Simulation summary

Q: What does HSE06 on r²SCAN geometries give for an O atom (bonded to 2 In and 1 Zn; 3.45 Å from the defect) at an O vacancy holding one H (charge -1; as H on metal; the missing O was bonded to 3 In and 1 Ga; nearest metals Zn at 1.4 Å, In at 1.8 Å, In at 2.3 Å, Ga at 3.0 Å and Ga at 3.5 Å) in amorphous InGaZnO4 of low density (5.53 g/cm³) (remark: such values missed their lab check; a learned potential made the glass; metals trap two of the electrons, and in HSE06 such forms are almost never as stable as charge +1; includes a lasting rearrangement of the glass)?
A: The oxygen-17 quadrupolar coupling C_Q is 4.81 MHz.